First-principles data

Mg2Ni2In (C2/c)
functional: r²SCAN
average Bader volume of Mg: 6.4 Å3
average Bader volume of Ni: 22.2 Å3
average Bader volume of In: 25.3 Å3

monoclinic CsCdPbAs$_2$ (C2/m, No. 12)
functional: r²SCAN+rVV10
average Bader volume of Cs: 35.3 Å3
average Bader volume of Cd: 22.6 Å3
average Bader volume of Pb: 32.5 Å3
average Bader volume of As: 31.5 Å3

triclinic LiC$_5$H$_3$O$_4$N$_2$·H$_2$O (P1, No. 1)
functional: r²SCAN+rVV10
average Bader volume of Li: 3.0 Å3
average Bader volume of C: 6.7 Å3
average Bader volume of O: 17.4 Å3
average Bader volume of N: 13.0 Å3
average Bader volume of H: 2.9 Å3

orthorhombic Pd$_2$Pt$_5$In (Pbam, No. 55)
functional: r²SCAN
average Bader volume of Pd: 14.4 Å3
average Bader volume of Pt: 16.6 Å3
average Bader volume of In: 13.0 Å3

monoclinic CsTl$_2$PuCl$_6$ (P2$_1$/c, No. 14)
functional: r²SCAN+U
average Bader volume of Cs: 39.9 Å3
average Bader volume of Tl: 33.9 Å3
average Bader volume of Pu: 20.5 Å3
average Bader volume of Cl: 35.4 Å3

cubic Sr$_2$FeHfO$_6$ (Fm$\bar{3}$m, No. 225)
functional: r²SCAN+U
average Bader volume of Sr: 16.1 Å3
average Bader volume of Fe: 6.7 Å3
average Bader volume of Hf: 9.5 Å3
average Bader volume of O: 13.0 Å3

orthorhombic Sr$_2$InGaTe$_5$ (Cmc2$_1$, No. 36)
functional: r²SCAN+rVV10
average Bader volume of Sr: 20.7 Å3
average Bader volume of In: 21.0 Å3
average Bader volume of Ga: 17.5 Å3
average Bader volume of Te: 42.8 Å3

orthorhombic Ba$_2$In$_3$Sn$_4$ (Cmce, No. 64)
functional: r²SCAN
average Bader volume of Ba: 28.8 Å3
average Bader volume of In: 27.0 Å3
average Bader volume of Sn: 34.2 Å3

Ba8PdAu2In (P2/m)
functional: r²SCAN
average Bader volume of Ba: 45.5 Å3
average Bader volume of Pd: 48.6 Å3
average Bader volume of Au: 57.5 Å3
average Bader volume of In: 79.3 Å3

Ca2Ni3GaSi4 (P-4m2)
functional: r²SCAN
average Bader volume of Ca: 12.4 Å3
average Bader volume of Ni: 15.6 Å3
average Bader volume of Ga: 15.6 Å3
average Bader volume of Si: 16.9 Å3

chalcopyrite CuAlS2 (I-42d)
functional: r²SCAN
average Bader volume of Cu: 13.8 Å3
average Bader volume of Al: 5.2 Å3
average Bader volume of S: 27.2 Å3

orthorhombic CaGa$_2$S$_4$ (Cccm, No. 66)
functional: r²SCAN
average Bader volume of Ca: 14.4 Å3
average Bader volume of Ga: 11.8 Å3
average Bader volume of S: 28.9 Å3

tetragonal Y$_3$Cu$_2$In (P4/mmm, No. 123)
functional: r²SCAN
average Bader volume of Y: 17.2 Å3
average Bader volume of Cu: 25.5 Å3
average Bader volume of In: 33.4 Å3

triclinic Na$_2$CdPdCl$_6$ (P1, No. 1)
functional: r²SCAN+rVV10
average Bader volume of Na: 9.5 Å3
average Bader volume of Cd: 16.4 Å3
average Bader volume of Pd: 18.0 Å3
average Bader volume of Cl: 30.8 Å3

TiSnS4 (C2/m)
functional: r²SCAN+rVV10
average Bader volume of Ti: 8.9 Å3
average Bader volume of Sn: 14.0 Å3
average Bader volume of S: 26.5 Å3

triclinic C$_9$H$_7$BN$_{10}$ (P$\bar{1}$, No. 2)
functional: r²SCAN+rVV10
average Bader volume of C: 10.4 Å3
average Bader volume of H: 6.0 Å3
average Bader volume of B: 1.5 Å3
average Bader volume of N: 14.3 Å3

Y3Mg2Ag (P4/mmm)
functional: r²SCAN
average Bader volume of Y: 21.4 Å3
average Bader volume of Mg: 29.6 Å3
average Bader volume of Ag: 34.4 Å3

tetragonal Sc$_9$ZrAl$_2$ (P4/mmm, No. 123)
functional: r²SCAN
average Bader volume of Sc: 17.0 Å3
average Bader volume of Zr: 42.8 Å3
average Bader volume of Al: 37.2 Å3

tetragonal NbCuGe (I4/mmm, No. 139)
functional: r²SCAN
average Bader volume of Nb: 15.2 Å3
average Bader volume of Cu: 12.0 Å3
average Bader volume of Ge: 17.0 Å3

orthorhombic Zr$_2$NiRh (Amm2, No. 38)
functional: r²SCAN
average Bader volume of Zr: 14.3 Å3
average Bader volume of Ni: 18.6 Å3
average Bader volume of Rh: 22.4 Å3

triclinic C$_{12}$H$_{12}$Cl$_4$N$_2$O$_2$U (P$\bar{1}$, No. 2)
functional: r²SCAN+rVV10
average Bader volume of N: 13.3 Å3
average Bader volume of H: 5.2 Å3
average Bader volume of U: 16.1 Å3
average Bader volume of C: 10.4 Å3
average Bader volume of O: 16.5 Å3
average Bader volume of Cl: 34.4 Å3

cubic CoNi$_7$ (Fm$\bar{3}$m, No. 225)
functional: r²SCAN
average Bader volume of Co: 10.3 Å3
average Bader volume of Ni: 10.6 Å3

Sc3FePd2 (P4/mmm)
functional: r²SCAN
average Bader volume of Sc: 11.1 Å3
average Bader volume of Fe: 22.0 Å3
average Bader volume of Pd: 24.5 Å3

La2AgZn3In4 (P-4m2)
functional: r²SCAN
average Bader volume of La: 25.1 Å3
average Bader volume of Ag: 23.1 Å3
average Bader volume of Zn: 19.6 Å3
average Bader volume of In: 25.1 Å3

monoclinic MgNb$_2$Co$_3$Bi$_3$ (Cc, No. 9)
functional: r²SCAN
average Bader volume of Mg: 6.1 Å3
average Bader volume of Nb: 16.1 Å3
average Bader volume of Co: 16.0 Å3
average Bader volume of Bi: 27.2 Å3

Ag3Al2F9 (R-3c)
functional: r²SCAN
average Bader volume of Ag: 18.0 Å3
average Bader volume of Al: 3.0 Å3
average Bader volume of F: 12.2 Å3

monoclinic C$_2$H$_2$N$_4$O$_3$ (P2$_1$/c, No. 14)
functional: r²SCAN+rVV10
average Bader volume of C: 4.6 Å3
average Bader volume of H: 2.3 Å3
average Bader volume of O: 16.0 Å3
average Bader volume of N: 11.5 Å3

orthorhombic Cu$_2$ZnSiSe$_2$S$_2$ (Fmm2, No. 42)
functional: r²SCAN
average Bader volume of Cu: 14.2 Å3
average Bader volume of Zn: 13.9 Å3
average Bader volume of Si: 7.6 Å3
average Bader volume of Se: 28.1 Å3
average Bader volume of S: 24.7 Å3

monoclinic Ca$_3$SbO$_6$ (C2/m, No. 12)
functional: r²SCAN
average Bader volume of Ca: 12.2 Å3
average Bader volume of Sb: 8.8 Å3
average Bader volume of O: 15.2 Å3

K2BiInO4 (P2/m)
functional: r²SCAN
average Bader volume of K: 18.2 Å3
average Bader volume of Bi: 18.3 Å3
average Bader volume of In: 12.8 Å3
average Bader volume of O: 15.1 Å3

anticotunnite Cs$_2$S
functional: r²SCAN+rVV10
average Bader volume of Cs: 37.9 Å3
average Bader volume of S: 41.1 Å3

monoclinic Zr$_2$GeSi (P2$_1$/m, No. 11)
functional: r²SCAN
average Bader volume of Zr: 15.3 Å3
average Bader volume of Ge: 21.4 Å3
average Bader volume of Si: 20.6 Å3